- indium arsenide, point defect Au_{In}, neutral defect with 2 unpaired electrons, concentration 1 × 10²⁰ cm⁻³: HSE06 (partly with r2SCAN force constants) + T-matrix and Boltzmann transport (remark: the same calculation in r2SCAN missed its lab check; leaves out scattering by the defect's spin or reorientation; from a small supercell, whose images affect the defect strongly) average inverse relaxation time for phonon-defect scattering at 0.5 THz (mass term only) 0.032 ns⁻¹, average inverse relaxation time for phonon-defect scattering at 1 THz (mass term only) 1.3 ns⁻¹, average inverse relaxation time for phonon-defect scattering at 1.5 THz (mass term only) 25 ns⁻¹, average inverse relaxation time for phonon-defect scattering at 2 THz (mass term only) 10 ns⁻¹
- indium gallium zinc oxide (#160), point defect Co_{Ga}, ordered supercell, q = 0, 2 unpaired spins, defect density 1e20 cm⁻³: PBEsol (partly with r2SCAN force constants) + T-matrix and Boltzmann transport (remark: the same calculation in r2SCAN missed its lab check; leaves out scattering by the defect's spin or reorientation; the real, disordered material conducts heat much less well) average inverse relaxation time for phonon-defect scattering at 1.5 THz (mass term only) 0.014 ns⁻¹